Q: What does r²SCAN+D3(BJ) give for TaPtS4 (P2/m)?
A: The density is 7.026 g/cm³, the mean distance to the nearest neighbour is 2.422 Å, the lattice constant a is 5.663 Å, the lattice constant b is 3.508 Å, the lattice constant c is 5.999 Å and the β of the conventional cell is 90.30 °.